Simulation summary

Within r2SCAN meta-GGA, VCoGe2 (space group P4/nmm) ((001) biaxial strain, ε = -1%) is found to have a density of states within about 0.2 eV of the Fermi level of 0.695 states/eV per atom, an energy relative to the unstrained cell of 2.733 meV/atom and a mean in-plane stress, positive in tension of -3.340 GPa. Within r2SCAN+D3(BJ), NbSe2 (space group P6_3mc) (uniaxial strain ε = +0.5% along [11-20]) is found to have a mean transverse strain of -0.113 %.